Calculated properties

Crystal  Symmetry  System  Method  Voigt-Reuss-Hill Poisson ratio ν_VRH  Longitudinal wave velocity of the polycrystalline aggregate [km/s]  Isotropic aggregate V_S [km/s]  Debye temperature from elastic wave velocities [K]
HfRu2Si  Fm-3m  -  r²SCAN  0.287  5.949  3.249  442.6
TiMn7Ge4  C2/m, monoclinic  -  PBEsol  0.371  5.330  2.412  349.7
KCaIrH6  F-43m, cubic  -  N12  0.283  3.855  2.121  311.6
zinc-blende MgSe  F-43m  at 1 GPa  r²SCAN  0.353  4.835  2.307  261.8